rutile titanium(IV) oxide (No. 136)
functional: MACE-MPA-0+D3(BJ) (machine-learned potential)
frequency of the highest optical mode at Γ in the computed cell: 783.2 cm^-1

monoclinic In₂GaAlAs₄ (No. 6)
functional: HISS
frequency of the highest optical mode at Γ in the computed cell: 363.3 cm^-1
mixing enthalpy with respect to Amm2 In₃AlAs₄ and Amm2 Ga₃AlAs₄: 19.67 meV per atom

triclinic La₂YScO₆ (No. 1)
functional: hybrid DFT (HSE06)
frequency of the highest optical mode at Γ in the computed cell: 598.5 cm^-1
mixing enthalpy with respect to R-3 Y₃ScO₆ and R-3 La₃ScO₆: 12.62 meV per atom

CaFeOS (P21), -1.2% biaxial strain in the (100) plane
functional: DFT (r2SCAN)
frequency of the highest optical mode at Γ in the computed cell: 590.7 cm^-1
largest atomic spin magnetic moment: 3.145 μ_B
ΔE vs. the undeformed cell: 2.160 meV per atom
average in-plane stress (tensile positive): -1.648 GPa

trigonal BaAg₂S₂ (No. 164)
functional: HSE12
frequency of the highest optical mode at Γ in the computed cell: 254.4 cm^-1

monoclinic Al₂SiGeP₂ (No. 8)
functional: DFT (r2SCAN)
frequency of the highest optical mode at Γ in the computed cell: 446.5 cm^-1
mixing enthalpy with respect to R3m AlSiP and R3m AlGeP: 17.81 meV per atom

tetragonal Rb₂CrF₅ (No. 123), ε_biax = +4.5% in the (001) plane, all other strains zero
functional: DFT-PBEsol
frequency of the highest optical mode at Γ in the computed cell: 597.9 cm^-1
largest atomic spin magnetic moment: 2.472 μ_B
ΔE vs. the undeformed cell: 10.13 meV per atom
average in-plane stress (tensile positive): 1.765 GPa

cubic Al₃InN₄ (No. 215)
functional: DFT (r2SCAN)
frequency of the highest optical mode at Γ in the computed cell: 702.5 cm^-1
mixing enthalpy with respect to F-43m AlN and F-43m InN: 61.19 meV per atom

monoclinic Cs₂Ac₂SeS₃ (No. 6)
functional: DFT (r2SCAN)
frequency of the highest optical mode at Γ in the computed cell: 230.2 cm^-1
mixing enthalpy with respect to R-3m CsAcS₂ and R-3m CsAcSe₂: 3.262 meV per atom

CsRbNa2Zr2O6 (Amm2)
functional: DFT (r2SCAN)
frequency of the highest optical mode at Γ in the computed cell: 717.0 cm^-1

cinnabar-type mercury(II) selenide, fixed CdSe cell
functional: hybrid DFT (HSE06)
frequency of the highest optical mode at Γ in the computed cell: 225.9 cm^-1

La3GeSeS (C2)
functional: PET-OMAD-S (machine-learned potential)
frequency of the highest optical mode at Γ in the computed cell: 219.7 cm^-1
mixing enthalpy with respect to Immm La₃GeSe₂ and Immm La₃GeS₂: 1.369 meV per atom

monoclinic AgPbCl₃ (No. 6)
functional: PET-MAD-S 1.6 (machine-learned potential)
frequency of the highest optical mode at Γ in the computed cell: 228.0 cm^-1

monoclinic Pb₂Sn₂SeSTe₂ (No. 6)
functional: DFT-PBEsol
remark: doubtful: differences from other cells or methods may come from unequal k-meshes, smearings or other settings
frequency of the highest optical mode at Γ in the computed cell: 158.2 cm^-1

orthorhombic Ti₃Ta₂NbW₃Al₃ (No. 44)
functional: DFT-PBEsol
remark: doubtful: differences from other cells or methods may come from unequal k-meshes, smearings or other settings
frequency of the highest optical mode at Γ in the computed cell: 341.8 cm^-1

orthorhombic Cd₃HgTe₄ (No. 38)
functional: DFT-PBEsol
frequency of the highest optical mode at Γ in the computed cell: 157.8 cm^-1
mixing enthalpy with respect to P42/mnm CdTe and P42/mnm HgTe: 3.208 meV per atom

monoclinic Bi₂Te₂S (No. 12)
functional: SevenNet-0+D3(BJ) (machine-learned potential)
frequency of the highest optical mode at Γ in the computed cell: 168.4 cm^-1

monoclinic GaAlIn₂N₄ (No. 7)
functional: DFT (r2SCAN)
frequency of the highest optical mode at Γ in the computed cell: 707.1 cm^-1
mixing enthalpy with respect to Pmn21 GaAl₃N₄ and Pmn21 GaIn₃N₄: 5.009 meV per atom

orthorhombic Ca₂Ga₂O₅ (No. 69)
functional: hybrid DFT (HSE06)
frequency of the highest optical mode at Γ in the computed cell: 745.7 cm^-1

monoclinic YSc₂In₃S₆ (No. 12)
functional: DFT-PBEsol
frequency of the highest optical mode at Γ in the computed cell: 291.8 cm^-1

tetragonal YRuCoB₂ (No. 119)
functional: SevenNet-l3i5 (machine-learned potential)
frequency of the highest optical mode at Γ in the computed cell: 573.8 cm^-1

orthorhombic FeNiCo₂Ge₈ (No. 71)
functional: SevenNet-l3i5 (machine-learned potential)
remark: doubtful: it relaxed to a cell whose proportions differ from the given one's by over 8%
frequency of the highest optical mode at Γ in the computed cell: 335.3 cm^-1
mixing enthalpy with respect to Cmmm FeCoGe₄ and Cmmm NiCoGe₄: 4.259 meV per atom

triclinic YInSiGeO₇ (No. 1)
functional: hybrid DFT (HSE06)
frequency of the highest optical mode at Γ in the computed cell: 1025 cm^-1
mixing enthalpy with respect to C2 YInGe₂O₇ and C2 YInSi₂O₇: 5.548 meV per atom

orthorhombic NaLiClBr (No. 25)
functional: DFT-PBEsol
frequency of the highest optical mode at Γ in the computed cell: 325.2 cm^-1
mixing enthalpy with respect to P-4m2 Li₂ClBr and P-4m2 Na₂ClBr: 10.14 meV per atom

triclinic NICl (No. 2)
functional: PET-OMat-S+D3(BJ) (machine-learned potential)
frequency of the highest optical mode at Γ in the computed cell: 2417 cm^-1

Mg3ZnTe4 (Cm)
functional: MACE-MPA-0+D3(BJ) (machine-learned potential)
frequency of the highest optical mode at Γ in the computed cell: 270.0 cm^-1

monoclinic GaIn₂B₂As₅ (No. 8)
functional: DFT-PBEsol
frequency of the highest optical mode at Γ in the computed cell: 560.3 cm^-1
mixing enthalpy with respect to Cm GaB₄As₅ and Cm GaIn₄As₅: 165.3 meV per atom

orthorhombic CaAuAgSi₂ (No. 22)
functional: PET-MAD-S 1.6 (machine-learned potential)
frequency of the highest optical mode at Γ in the computed cell: 437.1 cm^-1

HfMnFeP2 (F222)
functional: MACE-MPA-0 (machine-learned potential)
frequency of the highest optical mode at Γ in the computed cell: 383.4 cm^-1

cubic B₄Sb₃As (No. 215)
functional: DFT-PBEsol
frequency of the highest optical mode at Γ in the computed cell: 659.6 cm^-1
mixing enthalpy with respect to F-43m BAs and F-43m BSb: 42.37 meV per atom

tetragonal Zn₂SnGeP₄ (No. 82)
functional: PET-OMat-S (machine-learned potential)
frequency of the highest optical mode at Γ in the computed cell: 359.9 cm^-1

Rh2O3(II)-type aluminium oxide
functional: DFT-PBEsol
frequency of the highest optical mode at Γ in the computed cell: 786.0 cm^-1